{"compound": "Zr transport along the Σ9 (221) symmetric [1-10]-tilt grain boundary in face-centered cubic Cu", "method": "RPBE", "remark": "the same calculation in r2SCAN missed its lab check", "ΔE_seg (reference: most stable solute site in bulk Cu, negative = segregation favored) [eV]": -0.72}